Simulation summary

Q: What does RPBE//rev-vdW-DF2 give for the reaction Rh(acac)(cod)* → Rh(cyclo[CH2CH2CHCHCH2CHCHCH])(acac)* + H* on Rh(111) precovered with 11.4 Al per nm² (1.57 nm² cell, acac: acetylacetonate, cod: 1,5-cyclooctadiene) (remark: a bond is so stretched that an adsorbate may be little more than its pieces; the layer has a lower arrangement that the search missed; the search may have missed a lower arrangement of the layer)?
A: The Ea from the adsorbed reactant is 1.67 eV.

Task: estimate the optB88-vdW//rev-vdW-DF2 result for the reaction Ni(CH3N(CH3)CH2C(CH3)O)(dmap)* → Ni(dmap)* + CH3N(CH3)CH2C(CH3)O* on Ni/Si-terminated NiSi(010) (axes b < a < c) (dmap: 1-dimethylamino-2-propoxide) (remark: the same calculation in rev-vdW-DF2 missed its lab check; the saddle has no imaginary mode on a rigid slab; the surface itself rearranges; an earlier saddle may be higher).
Answer: Ea from the adsorbed reactant 0.48 eV

Q: What does rev-vdW-DF2 give for the reaction HCOOH* → COOH* + H* on Mo(321) precovered with 10.8 F per nm² (1.11 nm² cell) (remark: this method missed its lab check on clean surfaces' barriers)?
A: The Ea from the adsorbed reactant is 0.64 eV and the ΔΔE_TS (covered − clean, each vs. gas phase) is 1.46 eV.

Q: What does RPBE//rev-vdW-DF2 give for the reaction Ti(N(CH3)2)2Cl* → Ti(N(CH3)2)Cl* + N(CH3)2* on N/Ti-terminated TiN(100)?
A: The Ea from the adsorbed reactant is 1.44 eV.

Task: estimate the rev-vdW-DF2 result for the reaction SiCl4* → SiCl3* + Cl* on Si-terminated CoSi2(111) precovered with 2.7 Me-amd per nm² (1.49 nm² cell, Me-amd: N,N'-dimethylacetamidinate) (remark: this method missed its lab check on clean surfaces' barriers; the layer has a lower arrangement that the search missed; the barrier may be too low, as DFT didn't follow the whole path).
Answer: Ea from the adsorbed reactant 0.67 eV and transition-state energy referenced to the vapor-phase reactant -0.10 eV

Q: What does rev-vdW-DF2 give for the reaction CH3CH2CH2C* → CH3CH2CHC* + H* on Al/Cu-terminated η2-CuAl(001) (axes b < c < a) (remark: this method missed its lab check)?
A: The Ea from the adsorbed reactant is 1.12 eV.

Task: estimate the r²SCAN+rVV10//rev-vdW-DF2 result for the reaction Ir(acac)(CO)* → Ir(acac)* + CO* on Si-terminated IrSi(011) (axes b < a < c) (acac: acetylacetonate) (remark: the same calculation in rev-vdW-DF2 missed its lab check).
Answer: Ea from the adsorbed reactant 1.67 eV

Task: estimate the RPBE//rev-vdW-DF2 result for the reaction AlH3(N(CH3)3)* → AlH3* + N(CH3)3* on Ir(111) precovered with 1.9 hfac per nm² (1.61 nm² cell, hfac: hexafluoroacetylacetonate) (remark: it may split as it lands; the barrier may be too high, as the path starts above the reactants' lowest state; only an estimate, as no saddle converged; further bonds break past the saddle).
Answer: Ea from the adsorbed reactant 2.46 eV

Q: What does optB88-vdW//rev-vdW-DF2 give for the reaction AlCpCl2* → AlCl2* + (Cp)* on Al/Cu-terminated θ-CuAl2(101) (remark: the same calculation in rev-vdW-DF2 missed its lab check)?
A: The Ea from the adsorbed reactant is 0.59 eV and the transition-state energy referenced to the vapor-phase reactant is -1.15 eV.

Q: What does r²SCAN+rVV10//rev-vdW-DF2 give for the reaction Ni(CO)2* → Ni(CO)* + CO* on Al-terminated Ni2Al3(10-11) (remark: the same calculation in rev-vdW-DF2 missed its lab check)?
A: The Ea from the adsorbed reactant is 1.10 eV.

Q: What does r²SCAN+rVV10//rev-vdW-DF2 give for NiCl2(ad) → NiCl(ad) + Cl(ad) on Al/Ni-terminated NiAl(110) precovered with 12.8 × 10¹⁴ Al atoms/cm² (0.94 nm² cell) (remark: the same calculation in rev-vdW-DF2 missed its lab check on clean surfaces' barriers; it may split as it lands)?
A: The Ea from the adsorbed reactant is 0.67 eV.

Q: What does rev-vdW-DF2 give for the reaction Al(C2H5)2Cl* → Al(C2H5)2* + Cl* on Al/Ru-terminated RuAl(110) (remark: this method missed its lab check)?
A: The Ea from the adsorbed reactant is 0.29 eV and the transition-state energy referenced to the vapor-phase reactant is -2.05 eV.

Task: estimate the optB88-vdW//rev-vdW-DF2 result for the reaction AlI* → Al* + I* on Al-terminated Al3Ta(110) precovered with 17.2 Al per nm² (1.4 nm² cell) (remark: the same calculation in rev-vdW-DF2 missed its lab check on clean surfaces' barriers; the surface itself rearranges).
Answer: Ea from the adsorbed reactant 0.32 eV, Ea of the reverse step, with the products adsorbed apart as the reference 0.23 eV and transition-state energy referenced to the vapor-phase reactant -1.33 eV

Q: What does optB88-vdW//rev-vdW-DF2 give for the reaction AlH2(MeCp)* → AlH2* + (MeCp)* on Al-terminated D023-ZrAl3(110) (remark: the same calculation in rev-vdW-DF2 missed its lab check)?
A: The Ea from the adsorbed reactant is 0.63 eV and the transition-state energy referenced to the vapor-phase reactant is -1.94 eV.

Q: What does optB88-vdW//rev-vdW-DF2 give for SiF(CH3)2* dissociation into SiFCH3* and CH3* on Pt(111) (remark: the same calculation in rev-vdW-DF2 missed its lab check)?
A: The Ea from the adsorbed reactant is 0.53 eV.

Task: estimate the r²SCAN+rVV10//rev-vdW-DF2 result for the reaction MoH2Cp2* → MoHCp2* + H* on Si-terminated tetragonal MoSi2(112) precovered with 6.1 Cl per nm² (1.65 nm² cell) (remark: the same calculation in rev-vdW-DF2 missed its lab check on clean surfaces' barriers; the surface itself rearranges; includes a transfer of charge that depends on the cell, and is probably overstated; the layer rearranges into a higher form than its reference, and a lower one may exist; the search may have missed a lower arrangement of the layer; may include a further rebuilding of the surface; getting through the layer probably has a higher barrier).
Answer: Ea from the adsorbed reactant 0.41 eV

Task: estimate the optB88-vdW//rev-vdW-DF2 result for the decomposition of (CH3)2NNH2* to CH3N(CH2)NH2* + H* over Ru(0001) in the presence of coadsorbed cyclopentadienyl (Cp) at 1.9 nm⁻² (1.59 nm² cell) (remark: the same calculation in rev-vdW-DF2 missed its lab check on clean surfaces' barriers).
Answer: Ea from the adsorbed reactant 0.76 eV

Task: estimate the rev-vdW-DF2 result for the reaction Ta((CH3)3CN)(N(CH3)2)2(NH)* → Ta((CH3)3CN)(N(CH3)2)(NH)* + N(CH3)2* on N-terminated ε-TaN(10-11) (remark: this method missed its lab check).
Answer: Ea from the adsorbed reactant 0.46 eV

Task: estimate the optB88-vdW//rev-vdW-DF2 result for Nb(CH3)3Cl2(ads) → Nb(CH3)2Cl2(ads) + CH3(ads) on the Si-terminated (10-12) surface of NbSi2 at a N(CH3)2 precoverage of 3.3 nm⁻² (1.53 nm² cell) (remark: the same calculation in rev-vdW-DF2 missed its lab check on clean surfaces' barriers; the layer rearranges into a higher form than its reference, and a lower one may exist; the search may have missed a lower arrangement of the layer).
Answer: Ea from the adsorbed reactant 0.21 eV, transition-state energy referenced to the vapor-phase reactant -0.55 eV and ΔΔE_TS (covered − clean, each vs. gas phase) 0.85 eV

Q: What does r²SCAN+rVV10//rev-vdW-DF2 give for the reaction Hf(CH3)2Cp2* → Hf(CH2)(CH3)Cp2* + H* on Si-terminated HfSi(210) (axes b < c < a) (remark: the same calculation in rev-vdW-DF2 missed its lab check)?
A: The Ea from the adsorbed reactant is 1.05 eV and the transition-state energy referenced to the vapor-phase reactant is -0.35 eV.

Q: What does RPBE//rev-vdW-DF2 give for CH2CCH2O(a) → CHCCH2O(a) + H(a) on the Co(0001) facet?
A: The Ea from the adsorbed reactant is 0.38 eV.

Task: estimate the RPBE//rev-vdW-DF2 result for the SiH3Cl* → SiH3* + Cl* elementary reaction on Si-terminated TaSi2 ((10-12) facet) with an Cl precoverage of 9.2 per nm² (1.53 nm² cell) (remark: the surface itself rearranges; the layer rearranges into a lower form than its reference; the layer has a lower arrangement that the search missed; the barrier may be too high, as the path starts above the reactants' lowest state; counts from the reactant's rearranged layer; the top may be too high, as its layer is in a higher form than the reactant's; may include a further rebuilding of the surface; the layer is metastable; the reactant is unbound in this method, so this means little).
Answer: Ea from the adsorbed reactant 4.04 eV

Task: estimate the r²SCAN+rVV10//rev-vdW-DF2 result for the reaction cyclo[C(CH3)(SiI2)CHCHCHCH]* → (MeCp)* + SiI2* on Sc/Si-terminated ScSi(010) (axes c < a < b) (remark: the same calculation in rev-vdW-DF2 missed its lab check; a pose with a barely broken bond is lower; the path may rise further; only an estimate, as no saddle converged; a reactant or product has no intact minimum; further bonds break past the saddle).
Answer: Ea from the adsorbed reactant 0.36 eV

Task: estimate the RPBE//rev-vdW-DF2 result for the reaction MoH2Cp2* → MoHCp2* + H* on Si-terminated Mo5Si3(110) (remark: the reactant is unbound in this method, so this means little; the top lies below the separated reactants or products).
Answer: Ea from the adsorbed reactant -0.17 eV

Q: What does r²SCAN+rVV10//rev-vdW-DF2 give for Mo(NH2)(HI)I2* → Mo(NH2)I2* + HI* on the Mo/N-terminated β-Mo2N(001) surface (remark: the same calculation in rev-vdW-DF2 missed its lab check; close to its periodic image, so may depend on the cell's size)?
A: The Ea from the adsorbed reactant is 0.38 eV.

Task: estimate the rev-vdW-DF2 result for CoCl2* dissociation to CoCl* and Cl* on the Co/Si-terminated CoSi(100) surface at a preadsorbed H coverage of 15.4 nm⁻² (1.17 nm² cell) (remark: this method missed its lab check on clean surfaces' barriers; the barrier may be too high, as the path starts above the reactants' lowest state).
Answer: Ea from the adsorbed reactant 0.95 eV, transition-state energy referenced to the vapor-phase reactant -1.96 eV and ΔΔE_TS (covered − clean, each vs. gas phase) 1.37 eV

Task: estimate the r²SCAN+rVV10//rev-vdW-DF2 result for bond cleavage in SiHCl3* giving SiHCl2* + Cl* on Si-terminated C54-TiSi2(111) after preadsorption of 5.9 I atoms nm⁻² (1.36 nm² cell) (remark: the same calculation in rev-vdW-DF2 missed its lab check on clean surfaces' barriers; the layer has a lower arrangement that the search missed; the surface itself rearranges; only an estimate, as no saddle converged).
Answer: Ea from the adsorbed reactant 1.88 eV and transition-state energy referenced to the vapor-phase reactant 1.53 eV

Q: What does rev-vdW-DF2 give for HfH(NH)Cl* dissociation to HfH(NH)* + Cl* on the HfN(100) surface exposing both Hf and N (remark: this method missed its lab check)?
A: The Ea from the adsorbed reactant is 0.99 eV.